borophosphosilicate glass with three B and two P to 14 Si (modelled as Si28B6P4O75), one HF molecule, at one cell's bottleneck, in a ring of 7 Si, 1 B, 3 P and 11 O atoms, centred 2.33 Å from the nearest atom of the undisturbed glass, closest contact H to O 1.65 Å
functional: r²SCAN+rVV10
remark: the glass is a bond-switching model; for the intact gas, which may also react with the glass
site-to-site jump distance across the barrier: 5.1 Å
net displacement of the most displaced host atom in the barrier-crossing event: 0.6 Å
single-hop migration barrier from the shallower site (coarser settings): 0.32 eV
energy barrier for that single jump from its lower-energy side at coarser settings: 0.62 eV

amorphous As2Se3, one H2O molecule, at one cell's bottleneck, centred 2.18 Å from the nearest atom of the undisturbed glass, closest contact H to Se 2.22 Å
functional: r²SCAN+rVV10
remark: a learned potential made the glass; a lower path may be missing
site-to-site jump distance across the barrier: 5.6 Å
net displacement of the most displaced host atom in the barrier-crossing event: 0.5 Å
single-hop migration barrier from the shallower site (coarser settings): 0.54 eV
energy barrier for that single jump from its lower-energy side at coarser settings: 0.76 eV

vitreous TiSi$_{2}$O$_{6}$, one HCl molecule, at one cell's bottleneck, in a ring of 3 Ti, 3 Si and 6 O atoms, centred 2.05 Å from the nearest atom of the undisturbed glass, closest contact H to O 2.16 Å
functional: r²SCAN+rVV10
remark: a learned potential made the glass; for the intact gas, which may also react with the glass
site-to-site jump distance across the barrier: 6.2 Å
net displacement of the most displaced host atom in the barrier-crossing event: 0.2 Å
single-hop migration barrier from the shallower site (coarser settings): 1.60 eV
energy barrier for that single jump from its lower-energy side at coarser settings: 1.93 eV

amorphous SiOₓ with x = 1.75 (modelled as Si40O70), one He atom, at one cell's bottleneck, in a ring of 7 Si and 6 O atoms, centred 2.45 Å from the nearest atom of the undisturbed glass, closest contact He to O 2.52 Å
functional: r²SCAN+rVV10
remark: the glass is a bond-switching model
site-to-site jump distance across the barrier: 3.1 Å
net displacement of the most displaced host atom in the barrier-crossing event: 0.1 Å
single-hop migration barrier from the shallower site (coarser settings): 0.03 eV
energy barrier for that single jump from its lower-energy side at coarser settings: 0.10 eV